Calculated properties

* NpAl<sub>3</sub> (Pm-3m): r²SCAN ε<sub>2</sub>^inter(0.5 eV) 91, ε<sub>2</sub>^inter(0.75 eV) 41, ε<sub>2</sub>^inter(1 eV) 25, ε<sub>2</sub>^inter(1.25 eV) 24, ε<sub>2</sub>^inter(1.5 eV) 22, ε<sub>2</sub>^inter(2 eV) 24
* DyCoSi<sub>2</sub> (Cmcm): r²SCAN ε<sub>2</sub>^inter(3 eV) 12, ε<sub>2</sub>^inter(5 eV) 9.6
* Ca<sub>5</sub>Pt<sub>2</sub>In (I4/mcm): r²SCAN ε<sub>2</sub>^inter(0.5 eV) 58, ε<sub>2</sub>^inter(0.75 eV) 36, ε<sub>2</sub>^inter(1 eV) 29, ε<sub>2</sub>^inter(1.25 eV) 25, ε<sub>2</sub>^inter(1.5 eV) 26, ε<sub>2</sub>^inter(2 eV) 14
* La3PTe2 (C2/c): r²SCAN+rVV10 ε<sub>2</sub>^inter(0.5 eV) 30, ε<sub>2</sub>^inter(0.75 eV) 8.0, ε<sub>2</sub>^inter(1 eV) 3.3, ε<sub>2</sub>^inter(1.25 eV) 1.9, ε<sub>2</sub>^inter(1.5 eV) 1.5, ε<sub>2</sub>^inter(2 eV) 1.8
* CaAu<sub>2</sub>Al<sub>5</sub> (Immm): r²SCAN ε<sub>2</sub>^inter(0.5 eV) 21, ε<sub>2</sub>^inter(0.75 eV) 17, ε<sub>2</sub>^inter(1 eV) 17, ε<sub>2</sub>^inter(1.25 eV) 20, ε<sub>2</sub>^inter(1.5 eV) 26, ε<sub>2</sub>^inter(2 eV) 29
* Mg<sub>3</sub>Ti<sub>2</sub>TaN<sub>6</sub> (C2/m): r²SCAN ε<sub>2</sub>^inter(0.5 eV) 1.0, ε<sub>2</sub>^inter(0.75 eV) 0.47, ε<sub>2</sub>^inter(1 eV) 0.38, ε<sub>2</sub>^inter(1.25 eV) 0.32, ε<sub>2</sub>^inter(1.5 eV) 0.21, ε<sub>2</sub>^inter(2 eV) 0.30
* Sc<sub>8</sub>C<sub>4</sub>N (R-3m): r²SCAN ε<sub>2</sub>^inter(3 eV) 8.4, ε<sub>2</sub>^inter(5 eV) 7.4
* Ta<sub>5</sub>Mo<sub>2</sub> (P-1): r²SCAN ε<sub>2</sub>^inter(0.5 eV) 92, ε<sub>2</sub>^inter(0.75 eV) 40, ε<sub>2</sub>^inter(1 eV) 25, ε<sub>2</sub>^inter(1.25 eV) 18, ε<sub>2</sub>^inter(1.5 eV) 17, ε<sub>2</sub>^inter(2 eV) 20